First-principles data

Task: estimate the rev-vdW-DF2 result for bond scission in SiClI₂* yielding SiClI* + I* on Si-terminated HfSi(210) (axes chosen so that b < c < a).
Answer: breaking Si-I bond distance at the TS 3.26 Å, magnitude of the imaginary vibrational wavenumber at the saddle point, slab kept rigid 64 1/cm, net adsorbate charge at the transition state from Bader analysis -0.82 e and zero-point vibrational energy correction to the forward reaction barrier -0.01 eV